Task: estimate the SOGGA result for a slab model of the (10-10) surface of rubidium lithium chromium iodide Rb2LiCrI6 (roughly 14 angstroms thick, using the ordered phase's crystallographic axes, outermost iodine atoms replaced by chlorine).
Answer: ionization energy 5.1 eV

Q: What does DFT (PBEsol) give for a vanadium dopant on a Hf site in HfZrTa4 intermetallic (space group F-43m) (sublattice concentration 1/4) (remark: doubtful)?
A: The substitution energy is 1.3 eV.

Task: estimate the r2SCAN+D3(BJ)-ATM result for a neutral P vacancy (V_P) in a sheet of ZnPS3 (supercell size: 30 atoms) (remark: doubtful).
Answer: ionization energy 5.4 eV

Task: estimate the r2SCAN+SOC result for Sb substituting for Pt in NbPt2 (space group Immm) (1 in 18).
Answer: density of states within about 0.4 eV of the Fermi level 0.505 states/eV per atom

Q: What does r2SCAN meta-GGA give for the lithium gallium sulfide Li5GaS4 (space group P21/m)?
A: The theoretical widest gap near the Fermi level is 3.375 eV and the theoretical gap between filled and empty levels is 3.375 eV.

Q: What does DFT (PBEsol) give for Mg4TeS3 (space group Cm)?
A: The shear modulus (Hill average) is 15.08 GPa, the Young's modulus (Hill average) is 41.10 GPa, the highest zone-centre vibration of the computed cell is 342.8 cm⁻¹, the energy of mixing from MgTe and MgS in the P63mc structure is 44.04 meV/atom, the Poisson's ratio (Hill average) is 0.363 and the longitudinal speed of sound in a polycrystal is 5.115 km/s.

Task: estimate the DFT (PBEsol) result for a neutral Cr vacancy (V_Cr) (site 3 of 3) in cesium chromium selenide CsCr5Se8 (space group C2/m) (supercell size: 28 atoms) (remark: doubtful: it relaxed to a cell whose proportions differ from the given one's by over 8%).
Answer: theoretical gap between filled and empty levels 0.000 eV

Task: estimate the GAM result for a slab model of the (010) surface of ScHfAu4 intermetallic (t_film ≈ 9 Å, surface ∥ parent {100}_tet, Pt replacing the outermost Au).
Answer: work function 4.0 eV

Q: What does r2SCAN+rVV10 give for a 2D sheet of MoSeTe (space group Imm2) (2-layer)?
A: The mean distance to the nearest neighbour is 2.590 Å, the height between the outermost atoms is 10.60 Å and the mean spacing of the layers is 6.911 Å.

Q: What does optB88-vdW give for the hafnium titanium zirconium nitride HfTiZr4N2 (space group C2/m) (remark: doubtful: it includes the strain energy of another functional's geometry)?
A: The energy of mixing from HfZr2N and TiZr2N in the Immm structure is 9.867 meV/atom.

Q: What does r2SCAN+rVV10 give for the (110) surface of Ni5Cu (space group P4/mmm) (6.9 Å film)?
A: The net moment is 0.6 μB/atom.

Q: What does DFT (PBEsol) give for Ti6Nb3FeCo2 intermetallic (space group Cmmm)?
A: The density of states within about 0.4 eV of the Fermi level is 0.966 states/eV per atom, the spin polarisation near the Fermi level is 1.25 %, the shear modulus (Hill average) is 48.36 GPa, the Young's modulus (Hill average) is 132.0 GPa, the highest zone-centre vibration of the computed cell is 282.9 cm⁻¹ and the largest spin moment on one atom is 0.528 μB.